Calculated properties

Crystal & Symmetry & Functional & Cell volume per atom [Å³ per atom] \\
\hline
ordered AlP0.5As0.5 & Pmc21 & TM & 21.4 \\